Within transition-state theory on HSE06-D3(BJ)//r2SCAN+rVV10, the reaction O-[C3H9Si]* + AlHMe2 → O-AlHMe* + [C3H9Si]Me (AlHMe2 = hydridodimethylaluminium) at a full inhibitor layer of (dimethylamino)trimethylsilane (bound by SiMe3(NMe2) + H* → SiC3H9* + C2H7N; 2.8 per nm²), less one molecule per cell, on a-SiO2 with a surface OH coverage of 4.1 per nm² (1.45 nm² cell, gas at 10 Pa) (remark: not checked against measurements; one patch of a glass that a learned potential made; the slab has a lower form; with estimated vibrations) is found to have a log10 of the rate constant of the reaction from the adsorbed state in s⁻¹ (250 °C) of -3.6.
The reaction [C5H7O2]* + MoCl5 → Cl* + [C5H7O2]MoCl4* at a full inhibitor layer of acetylacetone (enol) (bound by Hacac + OH* → C5H7O2* + H2O; 3.3 per nm²) on a-HfO2 with a surface OH coverage of 6.7 per nm² (1.19 nm² cell, gas at 10 Pa) was studied in transition-state theory on rev-vdW-DF2//r2SCAN+rVV10 (remark: not checked against measurements; an electron may have moved between the precursor and the surface; one patch of a glass that a learned potential made; the adsorbed precursor is ionized, so this holds only at about one per cell; with estimated vibrations), where its log10 of the rate constant of the reaction from the adsorbed state in s⁻¹ (400 °C) equals -1.0.
Within transition-state theory on rev-vdW-DF2//r2SCAN+rVV10, the reaction Mo(CO)6 → Mo(CO)5* + CO* at a full inhibitor layer of butyltrihydroxysilane (bound by Si(nBu)(OH)3 → SiC4H11O3* + ½ H2; 5.6 per nm²), less one molecule per cell, on pristine TiN(100) (1.78 nm² cell, gas at 10 Pa) (remark: not checked against measurements; a surface atom is drawn up, over an unknown barrier; from a constrained structure, not a true saddle; its electronic state is in doubt; with estimated vibrations) is found to have a log10 of the rate constant of the reaction from the adsorbed state in s⁻¹ (250 °C) of -52.5.
The reaction Si-H* + Hf(MeCp)2Me(OMe) → Si-OMe* + HfH(MeCp)2Me (Hf(MeCp)2Me(OMe) = methoxo(methyl)bis(methylcyclopentadienyl)hafnium) on Si(100)-(2×1), with one H on each dimer atom (1.18 nm² cell, gas at 10 Pa) was studied in transition-state theory on ωB97M-V//r2SCAN+rVV10 (remark: r2SCAN+rVV10 missed its lab check on sticking probabilities; a higher saddle may lie on the way; an unconfirmed saddle; from a constrained structure, not a true saddle), where its log10 of the rate constant of the reaction from the adsorbed state in s⁻¹ (250 °C) equals -2.4.
Within transition-state theory on rev-vdW-DF2//r2SCAN+rVV10, the reaction Ru(EtCp)2 → Ru(EtCp)* + EtCp* (Ru(EtCp)2 = bis(ethylcyclopentadienyl)ruthenium) at a full inhibitor layer of 1,3-diisopropylimidazol-2-ylidene (bound by IiPr → IiPr*; 1.3 per nm²) on Cu (111), bare (1.48 nm² cell, gas at 10 Pa) (remark: not checked against measurements; with estimated vibrations) is found to have a log10 of the rate constant of the reaction from the adsorbed state in s⁻¹ (250 °C) of -14.9.
The reaction Ge-H* + Si3H8 → Ge-SiH3* + SiH3(SiH3) on Si0.5Ge0.5(100)-(2×1):H (1 H per dimer atom) (1.22 nm² cell, gas at 10 Pa) was studied in transition-state theory on optB88-vdW//r2SCAN+rVV10 (remark: r2SCAN+rVV10 missed its lab check on sticking probabilities; one random arrangement of the alloy; with estimated vibrations), where its log10 of the rate constant of the reaction from the adsorbed state in s⁻¹ (250 °C) equals -8.2.
Within transition-state theory on rev-vdW-DF2//r2SCAN+rVV10, the reaction Ru(EtCp)* + H2 → RuH(EtCp)* + H* (with that H on an atom that held the fragment) on amorphous Ta2O5 with 4.7 OH per nm², carrying the product of O-H* + Ru(EtCp)(NC4H4) → O-Ru(EtCp)* + pyrrole (1.27 nm² cell, gas at 10 Pa) (remark: not checked against measurements; one patch of a glass that a learned potential made; the slab has a lower form; with estimated vibrations) is found to have a log10 of the rate constant of the reaction from the adsorbed state in s⁻¹ (250 °C) of 0.9.
The reaction [C6H5O]* + HfCl4 → Cl* + [C6H5O]HfCl3 at a full inhibitor layer of phenol (bound by phenol → C6H5O* + H*; 1.7 per nm²) on amorphous Si3N4 with 4.3 NH2 and 4.3 NH per nm² (1.16 nm² cell, gas at 10 Pa) was studied in transition-state theory on optB88-vdW//r2SCAN+rVV10 (remark: not checked against measurements; its edge-sharing tetrahedra may be unusually reactive; one patch of a glass that a learned potential made; the slab has a lower form; with estimated vibrations), where its log10 of the rate constant of the reaction from the adsorbed state in s⁻¹ (250 °C) equals -6.7.